Computed values

harmonic transition-state theory on RPBE//rev-vdW-DF2 predicts that *CH3N(CH2)CH3 → *CH3N(CH)CH3 + *H on the Al/Rh-terminated RhAl(110) facet has a log10 of the forward rate constant in s⁻¹ (200 °C) of 6.4, a log10 of the forward rate constant in s⁻¹ (300 °C) of 7.5, a log10 of the forward rate constant in s⁻¹ (400 °C) of 8.4 and a log10 of the backward rate constant in s⁻¹ (300 °C, per site at unit coverages) of 4.1.
rev-vdW-DF2 gives the decomposition of adsorbed star-like C4 to adsorbed CCC and an adsorbed C atom over Rh(211) (star-C4: three bare carbon atoms around a fourth) (remark: this method missed its lab check) an activation barrier from the adsorbed reactant of 0.41 eV.
harmonic transition-state theory on rev-vdW-DF2 gives the reaction CH2* → CH* + H* on Si/Ti-terminated C54-TiSi2(131) (axes a < b < c) (remark: this method missed its lab check on barriers) a log10 of the forward rate constant in s⁻¹ (200 °C) of 5.6, a log10 of the forward rate constant in s⁻¹ (300 °C) of 6.9, a log10 of the forward rate constant in s⁻¹ (400 °C) of 7.9 and a log10 of the backward rate constant in s⁻¹ (300 °C, per site at unit coverages) of 7.8.
r2SCAN ΔSCF predicts that As on Si's site next to a vacancy of Si in α-quartz SiO2 [P3221] (charge -3, atom: As with 4 O at 1.61 to 1.75 Å, part of the defect) (remark: such values missed their lab check) has a final-state (screening) part of the As 3d shift (relative to As on Si's site at charge +1) of 0.00 eV.
rev-vdW-DF2 gives solid W(C9H14Si)(CO)3 (C9H14Si has SMILES C[Si](C)(C)c1ccccc1) (molecular crystal, P-1 symmetry, primitive-cell Z = 2, hypothetical structure with the Mo analogue as template) a mean W-C bond length of 2.243 Å, a shortest intermolecular O-H contact of 2.43 Å, a shortest intermolecular C-H contact of 2.78 Å, a shortest intermolecular H-H contact of 2.22 Å and a shortest intermolecular W-O contact of 4.30 Å.
r2SCAN+rVV10 predicts that Al adatom on a freestanding 2H-MoSe2 monolayer has a most stable charge with Fermi level in mid gap of 1 e.
r2SCAN+rVV10 predicts that Pb-doped, O-deficient anatase TiO2 (1 Pb_Ti + 1 V_O in 8 f.u.) (lowest in energy of the configurations sampled, Cm structure relaxed to zero stress, undistorted anatase axes a ≤ b) (remark: not checked against measurements; the anatase cell is partly reconstructed; an anion lies between two sites, so this means little; includes local shifts around the defects) has a mean polar displacement of Ti along a of 0.000 Å, a mean polar displacement of Ti along b of 0.139 Å and a mean polar displacement of Ti along c of 0.144 Å.
r2SCAN gives Co-doped m-HfO2 (P21/c), 9.38 cat% Co, with 4.69% compensating O vacancies (σ = 0, single SQS configuration, Hf29Co3O61) (remark: not checked against measurements) an energy relative to the polar Pca21 phase of -53.4 meV per formula unit.